rev-vdW-DF2 predicts that Te$_{4}$O$_{6}$ClF$_{3}$ [#1] has a formation enthalpy of -1.41 eV/atom.

hybrid DFT (HSE06) gives an Ag-for-Al substitution in AlB$_{2}$ [#191] (1 in 24) an electronic density of states near the Fermi level (within about 0.4 eV) of 0.111 states/eV per atom.

DFT-PBEsol predicts that TaW$_{2}$Mo$_{4}$ [#8] (remark: without LO-TO splitting) has a highest optical phonon frequency at Γ of 270 cm-1.

TM gives MgZr$_{3}$Ni$_{8}$ [#8] an electronic density of states near the Fermi level (within about 0.4 eV) of 0.789 states/eV per atom.

DFT (r2SCAN) gives CsCuTiSe$_{3}$ [#11] a median of the optical transition energies of 3.106 eV.

rVV10 predicts that a Cr-for-Pt substitution in HfZrPtSe$_{6}$ [#8] (16.7% Cr) (remark: doubtful: the moment doesn't fit the electron count, so bands are partly filled on this k-mesh) has a total spin magnetic moment of the cell of 2.816 Bohr magnetons and a maximum local spin moment of 2.756 Bohr magnetons.

DFT (r2SCAN) gives the (010) surface of Zn3SSe2 [Cc] (5.9 Å film) an E$_{vac}$ − E$_{CBM}$ of 3.44 eV.

r²SCAN+rVV10 predicts that a Pb-for-As substitution in Mn$_{3}$As [#11] (1 in 8) (remark: doubtful: the run may have ended in a false, metastable or unconverged electronic or spin state) has an electronic density of states near the Fermi level (within about 0.4 eV) of 0.560 states/eV per atom, a spin polarization near the Fermi level of -44.99 % and a total spin magnetic moment of the cell of 26.67 Bohr magnetons.